Simulation summary

Compound & System & Theory & Remark & Bader charge of the molecule [e] & Longest bond length in the molecule [Å] & Largest displacement of an atom of the glass [Å] & Strain energy of the glass [eV] & Strain energy that stays once the gas is removed [eV] \\
\hline
a-SiO₂ with a low mass density & one NH3 molecule, lowest-energy interstitial site of one cell, centre 2.16 Å from the nearest pristine host atom, shortest contact with the host N···Si 1.90 Å, static configuration & r2SCAN+rVV10 & the glass is a bond-switching model & 0.06 & 1.027 & 1.34 & 1.89 & 0.31 \\